When P4/mmm TiAl(110) on top of R-3m KLuS2(0001) is calculated with r²SCAN+rVV10 (remark: this method failed a lab check: work of separation), the W_sep is 0.269 J/m^2.
When Fm-3m Ag(111) on top of I-42d AgAlTe2(110), lattice match 2 is calculated with r²SCAN+rVV10 (remark: this method failed a lab check: work of separation), the W_sep is 0.989 J/m^2.
When Pm-3m NiAl(110) on top of Pmn21 Cu3PSe4(010) is calculated with r²SCAN+rVV10 (remark: this method failed a lab check: work of separation), the W_sep is 1.49 J/m^2.
When Pm-3m LaZn(110) on top of P63/mmc Co(0001) is calculated with r²SCAN+rVV10, the W_sep is 3.05 J/m^2, the shortest nearest-neighbor distance across the interface is 2.45 Å and the contact potential difference is -1.90 eV.